cubic Cs4BrCl3 [#229]
functional: PET-OMat-S (machine-learned potential)
transverse wave speed c_T in a polycrystalline solid: 1.366 km/s
Θ_D (elastic): 134.1 K

triclinic In2Ga4P3As3 [#1]
functional: DFT-PBEsol
transverse wave speed c_T in a polycrystalline solid: 2.847 km/s
Θ_D (elastic): 331.3 K

rhombohedral Cd2TiSnO6 [#146]
functional: MACE-MPA-0 (machine-learned potential)
transverse wave speed c_T in a polycrystalline solid: 2.504 km/s
Θ_D (elastic): 358.1 K

rhombohedral In4AlP3As2 [#160]
functional: DFT (LDA)
transverse wave speed c_T in a polycrystalline solid: 2.613 km/s
Θ_D (elastic): 297.6 K

GeSiSO3 [P1]
functional: MACE-MPA-0 (machine-learned potential)
transverse wave speed c_T in a polycrystalline solid: 2.897 km/s
Θ_D (elastic): 365.9 K

HfThSi2O8 [I-4m2]
functional: MACE-MPA-0 (machine-learned potential)
transverse wave speed c_T in a polycrystalline solid: 3.195 km/s
Θ_D (elastic): 460.8 K

orthorhombic HfSc2N3 [#71]
functional: PET-OMAD-S (machine-learned potential)
transverse wave speed c_T in a polycrystalline solid: 4.785 km/s
Θ_D (elastic): 701.9 K

MgZn3O4 [Pm-3m]
functional: DFT-PBE
transverse wave speed c_T in a polycrystalline solid: 3.558 km/s
Θ_D (elastic): 548.1 K

monoclinic TaNbP2 [#7]
functional: PET-MAD-S 1.6 (machine-learned potential)
transverse wave speed c_T in a polycrystalline solid: 3.362 km/s
Θ_D (elastic): 442.6 K

monoclinic MgCd2ZnSO3 [#6]
functional: MACE-MPA-0 (machine-learned potential)
transverse wave speed c_T in a polycrystalline solid: 1.917 km/s
Θ_D (elastic): 248.7 K

monoclinic SnGe3HfSiN8 [#6]
functional: PET-MAD-S 1.6 (machine-learned potential)
transverse wave speed c_T in a polycrystalline solid: 2.857 km/s
Θ_D (elastic): 403.0 K

tetragonal CsSnICl2 [#123]
functional: optB88-vdW
transverse wave speed c_T in a polycrystalline solid: 1.555 km/s
Θ_D (elastic): 151.3 K

Si4GeC3 [P-43m]
functional: DFT-PBEsol
transverse wave speed c_T in a polycrystalline solid: 5.444 km/s
Θ_D (elastic): 767.7 K

tetragonal HfZrGe2O8 [#82]
functional: SevenNet-0 (machine-learned potential)
transverse wave speed c_T in a polycrystalline solid: 3.365 km/s
Θ_D (elastic): 510.1 K

trigonal Ta3Nb3CN2 [#143]
functional: PET-MAD-S 1.6 (machine-learned potential)
transverse wave speed c_T in a polycrystalline solid: 2.949 km/s
Θ_D (elastic): 411.5 K

cubic ZrIn3N4 [#221]
functional: PET-MAD-S 1.6 (machine-learned potential)
transverse wave speed c_T in a polycrystalline solid: 3.647 km/s
Θ_D (elastic): 518.4 K

triclinic HfSi2GeO8 [#2]
functional: SevenNet-0 (machine-learned potential)
transverse wave speed c_T in a polycrystalline solid: 4.547 km/s
Θ_D (elastic): 710.3 K

orthorhombic Pt4SiGe [#65]
functional: DFT-PBE
transverse wave speed c_T in a polycrystalline solid: 2.027 km/s
Θ_D (elastic): 267.1 K

monoclinic In2Al2As3Sb [#6]
functional: PET-MAD-S 1.6 (machine-learned potential)
transverse wave speed c_T in a polycrystalline solid: 2.449 km/s
Θ_D (elastic): 271.0 K

orthorhombic Ge7Sn3 [#44]
functional: GFN1-xTB (tight binding)
transverse wave speed c_T in a polycrystalline solid: 2.325 km/s
Θ_D (elastic): 260.0 K

rhombohedral LiAgTa2O6 [#155]
functional: DFT-PBE
transverse wave speed c_T in a polycrystalline solid: 3.097 km/s
Θ_D (elastic): 452.6 K

Na3LiH4 [Pm-3m]
functional: DFT-r2SCAN
transverse wave speed c_T in a polycrystalline solid: 4.322 km/s
Θ_D (elastic): 608.7 K

monoclinic CdHgBeZnS4 [#8]
functional: PET-OMat-S+D3(BJ) (machine-learned potential)
transverse wave speed c_T in a polycrystalline solid: 2.086 km/s
Θ_D (elastic): 254.2 K

monoclinic Li4AlGa3O8 [#5]
functional: MACE-MPA-0 (machine-learned potential)
transverse wave speed c_T in a polycrystalline solid: 3.596 km/s
Θ_D (elastic): 527.9 K